Simulation summary

r²SCAN ΔSCF on r²SCAN+rVV10 geometries gives a surface Cu atom (bonded to 9 Cu, and to I of the adsorbate; level with the adsorbate-free surface's top heavy atom; one of 3 alike) beside intact adsorbed CF3I on bare Cu(111) (coverage 1.14 per nm²) (remark: its lab check passed, but had no case like this) a core-level Cu 2p3/2 binding energy (from the Fermi level, calibrated to one measured line) of 932.74 eV, a core-level Cu 2p3/2 binding-energy shift (relative to the substrate's own line) of -0.07 eV, an initial-state part of the Cu 2p3/2 shift (relative to the substrate's own line) of -0.16 eV and a final-state (screening) part of the Cu 2p3/2 shift (relative to the substrate's own line) of 0.09 eV.